Calculated properties

Formula; Case; Functional; Remark; ¹¹⁵In quadrupolar coupling constant C_Q [MHz]
amorphous mixed oxide of indium, gallium and zinc in the atomic proportions 3:1:2; "In atom (bonded to 5 O; 2.58 Å from the defect) at an O vacancy (charge +2; the missing O was bonded to 3 In; nearest metals In at 2.5 Å, In at 2.6 Å, In at 3.0 Å, Zn at 3.2 Å and Zn at 3.4 Å)"; HSE06 on r²SCAN geometries; "such values missed their lab check, which had only other elements; a learned potential made the glass"; -203